DFT results

formula & symmetry & case & method & result \\
\hline
intermetallic ZrRuFePb & F-43m & - & SevenNet-0 (machine-learned potential) & Hill shear modulus 17.07 GPa; E_Hill 49.43 GPa; stiffness matrix element C11 157.9 GPa; stiffness matrix element C12 155.9 GPa; stiffness matrix element C44 52.26 GPa; ν (Hill average) 0.447 \\
YFe2GeP & I4mm & +1.2% uniaxial strain along [110] & TPSS & calculated band gap Eg 0.00 eV \\
intermetallic Rb2Al2PbSn & P4mm & +4.5% shear strain between [110] and [001] & DFT-r2SCAN & mean nearest-neighbour (NN) spacing 3.103 Å; d_min(Al–first shell) 2.847 Å; longest Al–X distance (X = first-shell neighbor) 2.922 Å \\
CaLaPt2Ni6B2 & P6/mmm & - & TPSS & 589 nm reflectivity 57.00 %; refractive index at a wavelength of 589 nm 3.422; optical extinction coefficient at a wavelength of 589 nm 3.504; refractive index at a wavelength of 193 nm 1.380; optical extinction coefficient at a wavelength of 193 nm 1.758 \\
Ba2Zn2Se3S & Pm & - & r2SCAN0 & calculated band gap Eg 3.85 eV \\
In2GeO2 & I4/mmm & - & MACE-MPA-0 (machine-learned potential) & atomic volume 16.8 Å³/atom \\
ordered Mo0.75W0.25O3 & Cm & - & rev-vdW-DF2 & median optical transition energy 5.265 eV \\
Mo3Ru2 & R-3m & - & DFT-PBEsol & enthalpy of formation 0.23 eV/atom \\
CdZn3S3Se & Cm & - & DFT-PBEsol & harmonic average of the effective mass of holes over crystal directions 0.370 mₑ; Hill shear modulus 26.42 GPa; E_Hill 70.30 GPa; ν (Hill average) 0.331; longitudinal sound velocity vl (polycrystalline) 4.712 km s⁻¹ \\
ZrSn2S3Se3 & Cm & - & r2SCAN+D3(BJ) & enthalpy of formation -0.85 eV/atom \\
PbMg4S3Se2 & Imm2 & - & PET-MAD-S 1.6 (machine-learned potential) & atomic volume 26.4 Å³/atom \\
Cu4HfZrSe6 & Pm & +0.8% uniaxial strain along [010] & HSE06+D3(BJ) & calculated direct band gap 1.209 eV \\